Simulation summary

At the PBE0-D3(BJ)//ωB97X-D3(BJ) level, gaseous GaH2(OH) (name: dihydrido(hydroxo)gallium) (remark: not checked against measurements) shows an ionization energy without geometry relaxation of 10.97 eV, an adiabatic ionization energy (AIE) of 10.33 eV, an adiabatic electron affinity EA_ad of 0.19 eV and an E(neutral) − E(anion) at the anion's equilibrium geometry of 0.99 eV.
According to ωB97M-V//ωB97X-D3(BJ), gaseous Mo(OH)3 (name: trihydroxomolybdenum) (remark: not checked against measurements) has an ionization energy without geometry relaxation of 8.40 eV, a vertical electron affinity of 0.51 eV, an adiabatic electron affinity EA_ad of 0.73 eV and an E(neutral) − E(anion) at the anion's equilibrium geometry of 0.89 eV.
According to ωB97M-V//ωB97X-D3(BJ), gaseous Si(NMe2)3(OMe) (name: tris(dimethylamino)(methoxy)silane) (remark: not checked against measurements) has an ionization energy without geometry relaxation of 7.93 eV and an adiabatic ionization energy (AIE) of 7.31 eV.
According to CCSD(T)//ωB97X-D3(BJ), gaseous GaClI2 (name: chlorodiiodogallium) has an ionization energy without geometry relaxation of 9.85 eV.